Crystal & Case & Theory & Remark & Energy change from the bare film (per O replaced by 2 Cl, taking up HCl and giving off H2O, negative if favorable) [eV] \\
\hline
a free-standing (110) film of 6 cation layers cut from tetragonal (P42/nmc) ZrO2 & indexed on a 3.6 × 3.6 × 5.2 Å cell, with 1 × (O replaced by 2 Cl) on each face per 26 Å² cell & LDA on r2SCAN+rVV10 geometries & not checked against measurements; the bare film is only metastable; it may have no barrier to the lower form; only metastable & -1.928 \\